First-principles data

triclinic K₂Fe(SO₄)₂·2H₂O (P1̄, triclinic); r²SCAN+U; shear modulus 17.5 GPa; modulus of elasticity in tension 45.7 GPa; Poisson's ratio 0.30; crystal density 2.71 g/cc; incompressibility K 36.7 GPa; Ranganathan–Ostoja-Starzewski anisotropy index 1.1
orthorhombic Au₃InSn (Pmmn, orthorhombic); r²SCAN; shear modulus 10.2 GPa; modulus of elasticity in tension 29.6 GPa; Poisson's ratio 0.44; crystal density 12.9 g/cc; incompressibility K 79.2 GPa; Ranganathan–Ostoja-Starzewski anisotropy index 5.8
C16H15CdClN2O2S (P-1); r²SCAN+rVV10; shear modulus 5.4 GPa; modulus of elasticity in tension 14.4 GPa; Poisson's ratio 0.32; crystal density 1.82 g/cc; incompressibility K 12.3 GPa; Ranganathan–Ostoja-Starzewski anisotropy index 3.9
monoclinic C₄H₃AgN₂O (P2₁/c, monoclinic); r²SCAN+rVV10; shear modulus 13.7 GPa; modulus of elasticity in tension 36.4 GPa; Poisson's ratio 0.32; crystal density 3.13 g/cc; incompressibility K 26.3 GPa; Ranganathan–Ostoja-Starzewski anisotropy index 4.5
Ba2MgZn4Al3 (P-4m2); r²SCAN; shear modulus 28.7 GPa; modulus of elasticity in tension 71.7 GPa; Poisson's ratio 0.25; crystal density 4.58 g/cc; incompressibility K 47.9 GPa; Ranganathan–Ostoja-Starzewski anisotropy index 0.43
Hf3Zr2Mn (Cmmm); r²SCAN; shear modulus 56.5 GPa; modulus of elasticity in tension 146 GPa; Poisson's ratio 0.29; crystal density 10.4 g/cc; incompressibility K 115 GPa; Ranganathan–Ostoja-Starzewski anisotropy index 0.15
monoclinic YbP₅ (P2₁/m, monoclinic); r²SCAN; shear modulus 36.0 GPa; modulus of elasticity in tension 87.6 GPa; Poisson's ratio 0.22; crystal density 4.51 g/cc; incompressibility K 45.5 GPa; Ranganathan–Ostoja-Starzewski anisotropy index 1.3
V2Ir9Zn (P4/mmm); r²SCAN; shear modulus 171 GPa; modulus of elasticity in tension 436 GPa; Poisson's ratio 0.28; crystal density 18.9 g/cc; incompressibility K 323 GPa; Ranganathan–Ostoja-Starzewski anisotropy index 0.40
tetragonal SrPdAl₅ (P4/mmm, tetragonal); r²SCAN; shear modulus 56.6 GPa; modulus of elasticity in tension 135 GPa; Poisson's ratio 0.19; crystal density 4.00 g/cc; incompressibility K 73.8 GPa; Ranganathan–Ostoja-Starzewski anisotropy index 0.12
orthorhombic La₂RhS (Cmcm, orthorhombic); r²SCAN+rVV10; shear modulus 31.6 GPa; modulus of elasticity in tension 84.1 GPa; Poisson's ratio 0.33; crystal density 6.95 g/cc; incompressibility K 82.4 GPa; Ranganathan–Ostoja-Starzewski anisotropy index 1.0
tetragonal NdNi₉Si₂ (I4₁/amd, tetragonal); r²SCAN; shear modulus 85.1 GPa; modulus of elasticity in tension 222 GPa; Poisson's ratio 0.30; crystal density 8.30 g/cc; incompressibility K 186 GPa; Ranganathan–Ostoja-Starzewski anisotropy index 0.00
trigonal Ba₃Sr₆Zn (P3̄m1, trigonal); r²SCAN; shear modulus 5.9 GPa; modulus of elasticity in tension 15.1 GPa; Poisson's ratio 0.27; crystal density 2.95 g/cc; incompressibility K 11.0 GPa; Ranganathan–Ostoja-Starzewski anisotropy index 3.4